Computed values

compound & symmetry & case & method & WF [eV] \\
\hline
trigonal Ti$_{2}$TaW$_{3}$ & #156 & (11$\bar{2}$0) slab, 6.7-Å-thick slab & DFT (LDA) & 4.54 \\